Computed values

In experiments on NaNO2 (Imm2), the formation enthalpy is -358.7 kJ/mol (298 K). When sodium nitrite (space group Imm2) is calculated with r2SCAN meta-GGA, the E$_{f}$ is -0.94 eV per atom. We ran r2SCAN meta-GGA on RbZnH3 (space group R3m) and found that its E$_{f}$ is -0.14 eV per atom. When Tl3PO4 (space group Imm2) is calculated with r2SCAN+rVV10, the E$_{f}$ is -1.66 eV per atom. When NaSbBr$_{3}$F (space group P-1) is calculated with r2SCAN meta-GGA, the E$_{f}$ is -1.44 eV per atom. We ran rev-vdW-DF2 on Zr$_{2}$Te$_{3}$Br (space group R3m) and found that its E$_{f}$ is -0.96 eV per atom. When Nb$_{3}$Sb (space group Pm-3n) (without spin polarization) is calculated with r2SCAN meta-GGA, the E$_{f}$ is -0.36 eV per atom. We ran r2SCAN meta-GGA on Na2Ta4O11 (space group R-3c) and found that its E$_{f}$ is -2.99 eV per atom. When AuNiSr$_{4}$ (space group P2$_{1}$/m) is calculated with r2SCAN meta-GGA, the E$_{f}$ is -0.27 eV per atom. We ran r2SCAN meta-GGA on AlCu$_{2}$RuSi (space group P4/nmm) and found that its E$_{f}$ is -0.39 eV per atom. When HfK$_{4}$Te$_{4}$ (space group Pnma) is calculated with r2SCAN+rVV10, the E$_{f}$ is -1.20 eV per atom. When Li$_{4}$BH$_{4}$Cl$_{3}$ (space group P31c) is calculated with DFT (PBEsol), the E$_{f}$ is -1.10 eV per atom. When As$_{8}$O$_{11}$ (space group P-1) is calculated with r2SCAN meta-GGA, the E$_{f}$ is -1.18 eV per atom. We ran r2SCAN meta-GGA on YbB2C2 (space group P4/mbm) and found that its E$_{f}$ is -0.50 eV per atom. When GaZr$_{3}$ (space group Pm-3m) is calculated with r2SCAN meta-GGA, the E$_{f}$ is -0.35 eV per atom. When Al$_{2}$BaTeI$_{6}$ (space group P1) is calculated with r2SCAN+rVV10, the E$_{f}$ is -1.05 eV per atom. We ran r2SCAN+rVV10 on SrPdCl6 (space group F-43m) and found that its E$_{f}$ is -1.43 eV per atom. We ran r2SCAN meta-GGA on CoCaO$_{3}$ (space group Cmcm) and found that its E$_{f}$ is -1.98 eV per atom. When NiYP (space group P6$_{3}$/mmc) is calculated with r2SCAN meta-GGA, the E$_{f}$ is -1.33 eV per atom. When Cu$_{2}$Pd$_{3}$MoH (space group P4/mmm) is calculated with r2SCAN meta-GGA, the E$_{f}$ is -0.06 eV per atom. When LiFeSe2 (space group I-42d) is calculated with r2SCAN meta-GGA, the E$_{f}$ is -0.79 eV per atom. We ran r2SCAN+rVV10 on Zr10Sb6I (space group P-31m) and found that its E$_{f}$ is -0.77 eV per atom. We ran r2SCAN+rVV10 on Zn$_{2}$SrN$_{2}$ (space group P-3m1) and found that its E$_{f}$ is -0.49 eV per atom. We ran r2SCAN meta-GGA on Ti3Te (space group Pm-3m) and found that its E$_{f}$ is -0.33 eV per atom. When ZnLi$_{3}$SbO$_{5}$ (space group Cm) is calculated with r2SCAN meta-GGA, the E$_{f}$ is -1.92 eV per atom.